Computed values

compound	case	method	remark	energy of the transition state less that on the clean surface, both relative to the gas [eV]
the reaction NH3* → NH2* + H* on Rh(111) precovered with 1.3 acac per nm²	1.57 nm² cell, acac: acetylacetonate	optB88-vdW//rev-vdW-DF2	the same calculation in rev-vdW-DF2 missed its lab check on clean surfaces' barriers; the clean surface's cell may differ in width	-0.13